hydrogen-free silicon oxycarbide glass with 9 atomic percent carbon (simulated as Si₄₂C₁₀O₆₄), reaction Si-O + HBr → Si-Br + H-O of one molecule with one Si-O bond, a single 1.65 Å bond, picked for its low TS energy, between the attacked Si (bound to 3 O, 1 C) and the leaving O (bound to 2 Si, bond angle 92°)
functional: PBE0-D3(BJ) on r²SCAN+rVV10 geometries
remark: the glass is a bond-switching model
theoretical band gap Eg at Γ of the pristine host (no molecule present): 6.71 eV
theoretical Eg (supercell, Γ, pre-reaction complex): 6.35 eV
theoretical cell bandgap at the Γ point after the reaction: 6.31 eV

x = 1.75 composition of a-SiOₓ modeled by Si₄₀O₇₀, reaction Si-Si + NH3 → Si-NH2 + H-Si of one molecule with one Si-Si bond, attack on Si bonded to 3 O and 1 Si at one representative 2.35 Å bond, displacing Si bonded to 3 O and 1 Si at 102°, 103° and 132° to the breaking bond
functional: PBE0-D3(BJ) on r²SCAN+rVV10 geometries
remark: the glass is a bond-switching model
theoretical band gap Eg at Γ of the pristine host (no molecule present): 6.37 eV
theoretical Eg (supercell, Γ, pre-reaction complex): 6.35 eV
theoretical Γ-point band gap of the cell at the transition state: 6.00 eV
theoretical cell bandgap at the Γ point after the reaction: 6.43 eV

amorphous phase of HfSiO₄, reaction Si-O + CH3OH → Si-OCH3 + H-O of one molecule with one Si-O bond, Si–O scission at a site chosen as representative, 1.63 Å bond, target Si bound to 4 O, leaving-group O shared by 1 Si and 1 Hf with a bridging angle of 137°
functional: PBE0-D3(BJ) on r²SCAN+rVV10 geometries
remark: a learned potential made the glass; the highest of 2 saddles; the attacked bond doesn't fully break; a higher saddle may lie on the way
theoretical Γ-point band gap of the cell at the transition state: 6.29 eV

amorphous phase of Zn₂SiO₄, reaction Zn-O + H2 → Zn-H + H-O of one molecule with one Zn-O bond, one Zn–O bond (3.36 Å, chosen for a low saddle-point energy), Zn under attack 3-fold coordinated by O, leaving O shared by 1 Si and 2 Zn at 65°, 113° and 139° to the bond
functional: PBE0-D3(BJ) on r²SCAN+rVV10 geometries
remark: a learned potential made the glass; reducing the cations instead may be far more favourable; the attacked bond doesn't fully break
theoretical cell bandgap at the Γ point after the reaction: 4.87 eV

amorphous phase of InGaZnO₄, reaction Ga-O + CH3OH → Ga-OCH3 + H-O of one molecule with one Ga-O bond, attack at Ga 4-fold coordinated by O, leaving O linked to 2 Ga and 1 Zn at 111° and 123° to the reacting bond, one 1.84 Å bond chosen for low product energy
functional: PBE0-D3(BJ) on r²SCAN+rVV10 geometries
remark: a learned potential made the glass
theoretical band gap Eg at Γ of the pristine host (no molecule present): 3.34 eV
theoretical Eg (supercell, Γ, pre-reaction complex): 3.46 eV
theoretical Γ-point band gap of the cell at the transition state: 3.42 eV
theoretical cell bandgap at the Γ point after the reaction: 3.45 eV

amorphous SiO2 with one OH group to six Si (modelled as Si36O75H6), reaction Si-OH + HBr → Si-Br + H2O of one molecule with one Si-OH bond, at one 1.61 Å bond picked as typical, with the attacked Si bonded to 4 O, and the leaving O to 1 H and 1 Si at an angle of 120° to the bond
functional: PBE0-D3(BJ) on r²SCAN+rVV10 geometries
remark: the glass is a bond-switching model
theoretical band gap Eg at Γ of the pristine host (no molecule present): 8.18 eV
theoretical Eg (supercell, Γ, pre-reaction complex): 6.73 eV
theoretical cell bandgap at the Γ point after the reaction: 7.40 eV

amorphous Hf2Si2O5N2, reaction Si-O + H2 → Si-H + H-O of one molecule with one Si-O bond, at one 1.61 Å bond picked for a low transition state, with the attacked Si bonded to 3 O and 1 N, and the leaving O to 1 Si and 1 Hf at an angle of 97° to the bond
functional: PBE0-D3(BJ) on r²SCAN+rVV10 geometries
remark: a learned potential made the glass; the attacked bond doesn't fully break; a higher saddle may lie on the way
theoretical Γ-point band gap of the cell at the transition state: 4.84 eV

amorphous GeSe, reaction Ge-Ge + H2S → Ge-SH + H-Ge of one molecule with one Ge-Ge bond, at one 2.6 Å bond picked as typical, with the attacked Ge bonded to 3 Se and 1 Ge, and the leaving Ge to 2 Se and 1 Ge at angles of 94° and 103° to the bond
functional: PBE0-D3(BJ) on r²SCAN+rVV10 geometries
remark: a learned potential made the glass; the attacked bond doesn't fully break
theoretical Γ-point band gap of the cell at the transition state: 1.97 eV
theoretical cell bandgap at the Γ point after the reaction: 1.86 eV

hydrogenated a-SiC containing 42 atom % H (Si₄₀C₄₄H₆₀ supercell), reaction Si-CH3 + CH3OH → Si-OCH3 + CH4 of one molecule with one Si-CH3 bond, one Si–C bond (1.85 Å, chosen for a low saddle-point energy), Si under attack 4-fold coordinated by C, leaving C shared by 3 H and 1 Si at 105°, 111° and 116° to the bond
functional: PBE0-D3(BJ) on r²SCAN+rVV10 geometries
remark: the glass is a bond-switching model
theoretical band gap Eg at Γ of the pristine host (no molecule present): 4.57 eV
theoretical Eg (supercell, Γ, pre-reaction complex): 4.58 eV
theoretical Γ-point band gap of the cell at the transition state: 4.54 eV
theoretical cell bandgap at the Γ point after the reaction: 4.56 eV

amorphous phase of Sc₂O₃, reaction Sc-O + HF → Sc-F + H-O of one molecule with one Sc-O bond, one typical reaction site, bond length 2.04 Å, first shell of the attacked Sc: 5 O, of the leaving O: 4 Sc at 88°, 89° and 134° to the bond
functional: PBE0-D3(BJ) on r²SCAN+rVV10 geometries
remark: a learned potential made the glass
theoretical band gap Eg at Γ of the pristine host (no molecule present): 6.29 eV

amorphous phase of Al₃O₃N, reaction Al-O + HCl → Al-Cl + H-O of one molecule with one Al-O bond, cleavage of one typical 1.72 Å bond between the attacked Al (bonded to 3 O, 1 N) and O (bonded to 3 Al, at 109° and 144° to the cleaved bond)
functional: PBE0-D3(BJ) on r²SCAN+rVV10 geometries
remark: a learned potential made the glass
theoretical band gap Eg at Γ of the pristine host (no molecule present): 5.47 eV

amorphous phase of Na₂Si₂O₅, reaction Na-O + NH3 → Na-NH2 + H-O of one molecule with one Na-O bond, one Na–O bond (2.27 Å, chosen for a low saddle-point energy), Na under attack 4-fold coordinated by O, leaving O shared by 1 Si and 3 Na at 88°, 120° and 139° to the bond
functional: PBE0-D3(BJ) on r²SCAN+rVV10 geometries
remark: a learned potential made the glass
theoretical band gap Eg at Γ of the pristine host (no molecule present): 5.85 eV
theoretical Eg (supercell, Γ, pre-reaction complex): 6.17 eV
theoretical cell bandgap at the Γ point after the reaction: 4.96 eV

B/P co-doped amorphous silica (3 B and 2 P per 14 Si, Si₂₈B₆P₄O₇₅ supercell), reaction P-O + HCl → P-Cl + H-O of one molecule with one P-O bond, for cleavage of an individual 1.57 Å P–O bond chosen for a low-lying transition state, target P bearing 4 O, departing O shared by 1 P and 1 Si, bridging angle 151°
functional: r²SCAN+rVV10
remark: the glass is a bond-switching model
theoretical band gap Eg at Γ of the pristine host (no molecule present): 5.78 eV
theoretical Eg (supercell, Γ, pre-reaction complex): 5.43 eV
theoretical cell bandgap at the Γ point after the reaction: 5.79 eV

amorphous ZnSnO3, reaction Zn-O + H2O → Zn-OH + H-O of one molecule with one Zn-O bond, at one 2.01 Å bond picked for a low transition state, with the attacked Zn bonded to 4 O, and the leaving O to 2 Sn and 1 Zn at angles of 98° and 132° to the bond
functional: PBE0-D3(BJ) on r²SCAN+rVV10 geometries
remark: a learned potential made the glass
theoretical band gap Eg at Γ of the pristine host (no molecule present): 3.13 eV
theoretical Eg (supercell, Γ, pre-reaction complex): 3.00 eV
theoretical Γ-point band gap of the cell at the transition state: 3.01 eV
theoretical cell bandgap at the Γ point after the reaction: 3.01 eV

BSG oxide with a 4:15 B-to-Si atomic ratio (simulation cell Si₃₀B₈O₇₂), reaction Si-O + H2 → Si-H + H-O of one molecule with one Si-O bond, at one 1.63 Å bond picked for a low transition state and for a low product, with the attacked Si bonded to 4 O, and the leaving O to 1 B and 1 Si at an angle of 137° to the bond
functional: r²SCAN+rVV10
remark: the glass is a bond-switching model
theoretical band gap Eg at Γ of the pristine host (no molecule present): 6.21 eV
theoretical Eg (supercell, Γ, pre-reaction complex): 6.25 eV
theoretical Γ-point band gap of the cell at the transition state: 6.13 eV
theoretical cell bandgap at the Γ point after the reaction: 6.33 eV

amorphous La2Hf2O7, reaction La-O + NH3 → La-NH2 + H-O of one molecule with one La-O bond, at one 2.55 Å bond picked as typical, with the attacked La bonded to 8 O, and the leaving O to 1 Hf and 3 La at angles of 90°, 102° and 103° to the bond
functional: PBE0-D3(BJ) on r²SCAN+rVV10 geometries
remark: a learned potential made the glass
theoretical band gap Eg at Γ of the pristine host (no molecule present): 6.05 eV
theoretical cell bandgap at the Γ point after the reaction: 5.90 eV

amorphous CaMgSi2O6, reaction Ca-O + H2 → Ca-H + H-O of one molecule with one Ca-O bond, at one 2.45 Å bond picked for a low product, with the attacked Ca bonded to 5 O, and the leaving O to 1 Si, 1 Mg and 1 Ca at angles of 98° and 137° to the bond
functional: PBE0-D3(BJ) on r²SCAN+rVV10 geometries
remark: a learned potential made the glass
theoretical band gap Eg at Γ of the pristine host (no molecule present): 6.69 eV
theoretical Eg (supercell, Γ, pre-reaction complex): 6.60 eV
theoretical Γ-point band gap of the cell at the transition state: 6.12 eV
theoretical cell bandgap at the Γ point after the reaction: 5.73 eV

bridged organosilica glass (SiCOH) with 25% CH₂ and 75% O bridges (simulated as Si₃₂C₁₆O₄₈H₃₂), reaction Si-O + H2S → Si-SH + H-O of one molecule with one Si-O bond, single typical site: bond length 1.62 Å, Si under attack with 3 O and 1 C neighbors, departing O with 2 Si neighbors and a bond angle of 133°
functional: PBE0-D3(BJ) on r²SCAN+rVV10 geometries
remark: the glass is a bond-switching model
theoretical band gap Eg at Γ of the pristine host (no molecule present): 7.17 eV
theoretical Eg (supercell, Γ, pre-reaction complex): 7.12 eV

amorphous phase of Ga₂O₃, reaction Ga-O + HCl → Ga-Cl + H-O of one molecule with one Ga-O bond, one bond chosen as representative, 1.85 Å long, coordination 4 O at the attacked Ga and 3 Ga at the leaving O, angles to the bond at that O 113° and 130°
functional: PBE0-D3(BJ) on r²SCAN+rVV10 geometries
remark: a learned potential made the glass
theoretical band gap Eg at Γ of the pristine host (no molecule present): 4.38 eV

amorphous phase of Zr₂Al₂O₇, reaction Al-O + HCl → Al-Cl + H-O of one molecule with one Al-O bond, one scissile bond (1.74 Å, chosen for a low TS), attacked Al center bound to 4 O, leaving-group O to 2 Al and 1 Zr at 115° and 129° to the scissile bond
functional: PBE0-D3(BJ) on r²SCAN+rVV10 geometries
remark: a learned potential made the glass; the molecule splits at another bond first; the attacked bond doesn't fully break
theoretical cell bandgap at the Γ point after the reaction: 5.80 eV

SiBCN (amorphous, 8 at% H, model formula Si₂₈B₂₄N₅₄C₈H₁₀), reaction Si-N + HBr → Si-Br + H-N of one molecule with one Si-N bond, at one 1.77 Å bond picked for a low transition state and for a low product, with the attacked Si bonded to 3 N and 1 C, and the leaving N to 1 H, 1 B and 1 Si at angles of 108° and 146° to the bond
functional: PBE0-D3(BJ) on r²SCAN+rVV10 geometries
remark: the glass is a bond-switching model; this glass's gap and easiest reactions may be those of defects
theoretical band gap Eg at Γ of the pristine host (no molecule present): 4.09 eV